{"formula": "tetragonal Al₃Au₄Zn", "sg": "P4/mmm, #123", "xc": "rSCAN", "remark": "doubtful: it includes the strain energy of another functional's geometry", "E_form [eV per atom]": -0.25}
{"formula": "trigonal Li₂SrO₂", "sg": "P3̄m1, #164", "xc": "SevenNet-l3i5 (machine-learned potential)", "average volume per atom [Å^3/atom]": 12.4}
{"formula": "orthorhombic Cu₃Co", "sg": "Pmmm, #47", "xc": "SevenNet-0 (machine-learned potential)", "B0 [GPa]": 153}
{"formula": "cubic Y₂CuAl", "sg": "Fm3̄m, #225", "xc": "HSE06", "B0 [GPa]": 67}
{"formula": "rhombohedral RbLi₂Bi", "sg": "R3m, #160", "xc": "r2SCAN", "average volume per atom [Å^3/atom]": 34.2}
{"formula": "scheelite-type LuVO₄", "xc": "LDA", "remark": "doubtful: it includes the strain energy of another functional's geometry", "E_form [eV per atom]": -3.33}
{"formula": "orthorhombic Pb₂Ge₇Si", "sg": "Imm2, #44", "xc": "HSE06", "E_form [eV per atom]": 0.17}
{"formula": "α-SeO₂", "case": "(001)-plane biaxial strain: -3%, cell clamped out of plane", "xc": "AK13", "calculated band-gap energy [eV]": 4.07}